Calculated properties

HF adsorbed on CoAl(110) exposing both Al and Co atoms
functional: rev-vdW-DF2
intra-adsorbate F–H bond length: 0.96 angstrom

I-precovered Ru(0001) (5.9 I per nm²) with adsorbed HF, supercell area of 1.02 nm²
functional: rev-vdW-DF2
intra-adsorbate F–H bond length: 0.96 angstrom

F-precovered Ir(211) (14.6 F per nm²) with adsorbed HF, supercell area of 1.09 nm²
functional: rev-vdW-DF2
remark: an adsorbed state may be short-lived; the layer has a lower arrangement that the search missed
intra-adsorbate F–H bond length: 0.94 angstrom

HF adsorbed on the silicon-terminated (112) face of tetragonal MoSi2 already covered with 14.5 fluorine atoms per square nanometer, supercell area of 1.24 nm²
functional: rev-vdW-DF2
remark: the surface itself rearranges; an adsorbed state may be short-lived; the layer has a lower arrangement that the search missed; may include a further rebuilding of the surface
intra-adsorbate F–H bond length: 0.94 angstrom

HF(ads) on Si-terminated WSi2(112), tetragonal phase
functional: rev-vdW-DF2
intra-adsorbate F–H bond length: 0.95 angstrom